Compound & Symmetry & System & Method & Calculated VBM–CBM gap [eV] \\
\hline
tetragonal Si$_5$C & I$\bar{4}$m2, tetragonal & +1.5% biaxial strain in the (001) plane & GFN1-xTB (tight binding) & 0.00 \\